Q: What does HSE06 on r2SCAN geometries give for an In atom (neighbours O at 2.05, 2.08, 2.11, 2.20 and 2.25 Å; nearest metal Zn at 3.01 Å; 4.55 Å from the defect) at an O vacancy (charge +1; the missing O was bonded to 3 In and 1 Ga; nearest metals In at 1.8 Å, Ga at 2.0 Å, In at 2.5 Å, In at 2.6 Å and Zn at 3.2 Å) in amorphous InGaZnO4 of low density (5.53 g/cm³) (remark: a learned potential made the glass; this form is never the stable one in HSE06)?
A: The net s spin on the atom (in its PAW sphere) is 0.002 electrons, the net p spin on the atom (in its PAW sphere) is 0.000 electrons and the net d spin on the atom (in its PAW sphere) is 0.001 electrons.